First-principles data

PW6B95-D3(BJ)//ωB97X-D3(BJ) gives the gas-phase reaction MoCp2 + Si(OOH)(OSiH3)3 → MoH(OOSi(OSiH3)3)Cp2 (second reactant: a molecular model of a hydroperoxide; surface modeled: silica) (remark: not checked against measurements) an enthalpy change from reactants to products at 298 K of -160.9 kJ/mol. CCSD(T)//ωB97X-D3(BJ) predicts that GaH2F + H2 → GaH3 + HF (gas-phase protonolysis) has an enthalpy change from reactants to products at 298 K of 87.9 kJ/mol.